ordered Hf₀.₂₅Ti₀.₇₅In [Pmma, #51] by r²SCAN -> number of 5p electrons per indium atom in filled states 2.4, occupied In 5p band center relative to the Fermi level -3.31 eV
Ba2 Ge1 Sn4 Zn3 [P4̄m2, #115] by r²SCAN -> number of 5p electrons per tin atom in filled states 3.5, occupied Sn 5p band center relative to the Fermi level -2.73 eV, number of 4s electrons per germanium atom in filled states 1.6, occupied Ge 4s band center relative to the Fermi level -8.44 eV, number of 4p electrons per germanium atom in filled states 2.9, occupied Ge 4p band center relative to the Fermi level -3.59 eV